Simulation summary

1. Mn3Nb2Ni (P6_3/mmc): r2SCAN enthalpy of formation -0.1 eV atom⁻¹
2. Mg2O13Sn9 (C2/m): r2SCAN calculated density 6.05 g/cm³, formation energy ΔEcp relative to the most competing phases 120 meV per atom, cohesion energy 4.57 eV atom⁻¹, Fermi-level density of states 0.04 per eV per atom
3. AlSe3Y (Pm): r2SCAN phonon thermal conductivity κph in the direction where it is highest, from the Boltzmann equation with r2SCAN at 300 K 2.87 W/m-K
4. Ga2O7Si2 (C2/m): HSE06 (remark: without LO-TO splitting) highest optical phonon frequency at Γ 1232 cm-1
5. CoHf4 (Cmcm): r2SCAN bulk elastic modulus 117 GPa
6. GaOY3 (Pnma): r2SCAN mean atomic volume 21 A^3/atom
7. LiSrTl4(100) surface (Cmcm): r2SCAN vacuum work function 3.5 eV
8. PSe2 (P21): r²SCAN+rVV10 lattice thermal conductivity κa at 300 K from r2SCAN BTE calculations 0.98 W/m-K, κph(300 K) parallel to b from the Peierls–Boltzmann equation at the r²SCAN level 0.67 W/m-K, r2SCAN BTE lattice thermal conductivity along c at 300 K 0.96 W/m-K, phonon MFP at 50% of cumulative κL at 300 K from the Boltzmann transport equation with r2SCAN 19.6 nm, r2SCAN-BTE orientationally averaged lattice thermal conductivity at 300 K in the isotopically pure limit 0.91 W/m-K, four-phonon contribution to the total scattering rate of heat-carrying phonons at 300 K (BTE, r2SCAN) 8.0 %
9. MgCd4O5 (I-4), (210) surface: r²SCAN+rVV10 surface energy 1.2 J/m²
10. CsF6Ga3O6Se2 (P6_3mc): DD-r²SCANH with spin-orbit coupling minimum direct energy gap less the fundamental gap with the dielectric-dependent hybrid DD-r²SCANH 0.05 eV
11. Hf2Ni2Si3 (Cmcm): r²SCAN with the coupling to phonons r2SCAN Sommerfeld coefficient 8.88 mJ/(mol K²)
12. GaTa2(332) surface (I4/mcm): r2SCAN surface energy 2.6 J/m²